Simulation summary

PBEsol on HSE06 geometries predicts that Sc on Hf's site next to Si on Hf's site in monoclinic HfO2 (space group P21/c) (charge 0, spin 1/2, about C1 symmetry, nucleus: Sc with 6 O at 2.05 to 2.27 Å, part of the defect, 3.04 Å from the atom with the most spin) (remark: a lower, rearranged state exists) has a ∫(ρ↑ − ρ↓) dV over the atom's Voronoi cell of 0.003 electrons.